{"compound": "amorphous indium gallium oxide with an atomic In:Ga ratio of 2:1", "system": "Ga atom (with a share of the trapped electrons; neighbours O at 1.88, 1.91 and 1.92 Å; nearest metal In at 2.65 Å; 3.42 Å from the defect) at interstitial H (charge -1; as a hydroxyl; nearest metals In at 2.4 Å, Ga at 2.4 Å, In at 2.6 Å, In at 2.6 Å and In at 3.1 Å)", "method": "r2SCAN", "remark": "such values missed their lab check; a learned potential made the glass; metals trap two of the electrons, and in HSE06 such forms are almost never as stable as charge +1; includes a lasting rearrangement of the glass", "quadrupole coupling C_Q of ⁷¹Ga [MHz]": -17.0, "field-gradient asymmetry η": 0.15}
{"compound": "amorphous gallium zinc oxide with an atomic Ga:Zn ratio of 2:1", "system": "Ga atom (bonded to 4 O at 1.82 to 1.99 Å), undefected host, quenched structure no. 4", "method": "r2SCAN", "remark": "such values missed their lab check; a learned potential made the glass", "quadrupole coupling C_Q of ⁷¹Ga [MHz]": 25.7, "field-gradient asymmetry η": 0.61}